1. Hg6Si2O7 (C2/m): r²SCAN+rVV10 shear modulus 25 GPa, Young's modulus 67 GPa
2. Dy₂Co₂Ga intermetallic (Immm, orthorhombic): r2SCAN shear modulus 35 GPa, Young's modulus 93 GPa